We ran r2SCAN shifted to the HSE06 gap on Y₄Ti₃O₁₂ (P-1) and found that its refractive index at long wavelengths is 2.05, its electronic permittivity is 4.20, its refractive index at 589 nm is 2.10, its birefringence at long wavelengths is 0.088, its birefringence at 589 nm is 0.098 and its Abbe number is 32.
When TiCr4Al (F-43m) is calculated with r²SCAN, the nearest neighbours (Cr–Cr) is 2.38 Å, the nearest neighbours (Cr–Al) is 2.80 Å and the nearest neighbours (Ti–Cr) is 2.81 Å.